compound & symmetry & system & method & remark & substitutional energy [eV] \\
\hline
gamma-InSe & R3m & beryllium at the indium position (site 1 of 2), 1 in 14 & r2SCAN+D3(BJ) & doubtful: it includes the strain energy of another functional's geometry & 0.76 \\
RuLaCa$_2$O$_6$ & Pc & sodium at the calcium position (6-fold site), 1 in 8 & r2SCAN+D3(BJ) & not the ground state; doubtful: it includes the strain energy of another functional's geometry & 3.98 \\
WNb$_3$C$_4$ & R-3m & molybdenum at the tungsten position, 1 in 4 & r2SCAN & - & -0.22 \\
Ag$_3$SiF$_7$ & Cm & gallium at the silicon position, 1 in 4 & PBEsol & - & 4.10 \\
ZnCd$_2$SeTe$_2$ & Cm & phosphorus at the selenium position, 1 in 6 & r2SCAN+D3(BJ)+SOC & doubtful: it includes the strain energy of another functional's geometry & 1.83 \\
XA-type GaCoMn$_2$ & - & indium at the manganese position (next to 4 Co and 4 Mn), 1 in 16 & r2SCAN & doubtful & 0.90 \\
InScYN$_3$ & C2 & titanium at the indium position (site 1 of 2), 1 in 6 & OFR2 & doubtful: it includes the strain energy of another functional's geometry & -3.06 \\
Al$_2$Zn$_2$Y & I4/mmm & gallium at the aluminum position, 1 in 10 & PET-OMAD-S (machine-learned potential) & - & -0.09 \\